Computed values

amorphous InGaZnO4 (cooled at 3 K/ps), O atom (of a hydroxyl; neighbours In at 2.12 Å (which has 6 O), In at 2.14 Å (6 O); H at 0.980 Å; 0.98 Å from the defect) at interstitial H (charge +1; as a hydroxyl; nearest metals Ga at 2.5 Å, Ga at 2.5 Å, In at 2.7 Å, In at 2.7 Å and In at 3.0 Å), 1 eV broadening, energy scale calibrated to ZnO's measured peak
functional: r2SCAN with a full core hole
remark: not checked against measurements; a learned potential made the glass
O K-edge absorption intensity at the top of peak 1 of 2 (as a cross section): 1.06 Mb
σ_abs at O K-edge peak 2 of 2: 1.12 Mb

amorphous indium gallium zinc oxide with an atomic ratio of In:Ga:Zn = 4:1:1, O atom (neighbours Ga at 1.86 Å (which has 4 O), Zn at 2.12 Å (4 O), In at 2.16 Å (5 O), Zn at 2.18 Å (4 O); 2.54 Å from the defect) at an O vacancy (charge +2; the missing O was bonded to 1 In, 1 Ga and 2 Zn; nearest metals In at 2.3 Å, Zn at 2.4 Å, Zn at 2.5 Å, Ga at 3.1 Å and Zn at 3.2 Å), spectrum broadened by 1 eV, photon energies calibrated using the experimental ZnO peak
functional: r2SCAN with a full core hole
remark: not checked against measurements; a learned potential made the glass; includes a lasting rearrangement of the glass
O K-edge absorption intensity at the top of peak 1 of 2 (as a cross section): 1.02 Mb
σ_abs at O K-edge peak 2 of 2: 1.13 Mb

a-InZnO (In:Zn = 1:3), O atom (neighbours Zn at 1.93 Å (which has 4 O), Zn at 1.98 Å (4 O), Zn at 2.05 Å (4 O), In at 2.22 Å (6 O); 2.14 Å from the defect) at an O vacancy (charge +2; the missing O was bonded to 3 In and 1 Zn; nearest metals Zn at 1.7 Å, In at 2.6 Å, In at 2.7 Å, In at 2.8 Å and Zn at 3.2 Å), spectrum broadened by 1 eV, photon energies calibrated using the experimental ZnO peak
functional: r2SCAN with half a core hole
remark: not checked against measurements; a learned potential made the glass; includes a lasting rearrangement of the glass
O K-edge absorption intensity at the top of peak 1 of 3 (as a cross section): 1.03 Mb
σ_abs at O K-edge peak 2 of 3: 0.95 Mb
oxygen K-edge X-ray absorption cross section at peak 3 of 3: 0.66 Mb

a-InGaO (In:Ga = 1:1), O atom (neighbours Ga at 1.87 Å (which has 4 O), Ga at 1.94 Å (5 O), In at 2.23 Å (7 O), In at 2.29 Å (6 O)), melt-quench model no. 4, without defects, 1 eV smearing, energy calibration from the experimental ZnO peak position
functional: r2SCAN with half a core hole
remark: not checked against measurements; a learned potential made the glass
O K-edge absorption intensity at the top of peak 1 of 3 (as a cross section): 1.30 Mb
σ_abs at O K-edge peak 2 of 3: 1.11 Mb
oxygen K-edge X-ray absorption cross section at peak 3 of 3: 0.60 Mb

amorphous indium gallium zinc oxide with an atomic ratio of In:Ga:Zn = 2:1:1, O atom (neighbours Ga at 1.85 Å (which has 5 O), In at 2.08 Å (6 O), In at 2.13 Å (6 O)), melt-quench model no. 2, without defects, 1 eV smearing, energy calibration from the experimental ZnO peak position
functional: LAK with a full core hole on r2SCAN geometries
remark: not checked against measurements; a learned potential made the glass
O K-edge absorption intensity at the top of peak 1 of 3 (as a cross section): 1.06 Mb
σ_abs at O K-edge peak 2 of 3: 0.76 Mb
oxygen K-edge X-ray absorption cross section at peak 3 of 3: 0.76 Mb

amorphous indium gallium zinc oxide with an atomic ratio of In:Ga:Zn = 3:1:1, O atom (neighbours Ga at 1.92 Å (which has 4 O), Zn at 1.99 Å (4 O), In at 2.15 Å (5 O), In at 2.48 Å (6 O); 2.55 Å from the defect) at an O vacancy (charge 0; the missing O was bonded to 2 In, 1 Ga and 1 Zn; nearest metals In at 1.4 Å, Ga at 1.7 Å, Zn at 2.5 Å, In at 2.5 Å and In at 3.7 Å), spectrum broadened by 1 eV, photon energies calibrated using the experimental ZnO peak
functional: r2SCAN with half a core hole
remark: not checked against measurements; a learned potential made the glass
O K-edge absorption intensity at the top of peak 1 of 2 (as a cross section): 1.14 Mb
σ_abs at O K-edge peak 2 of 2: 0.93 Mb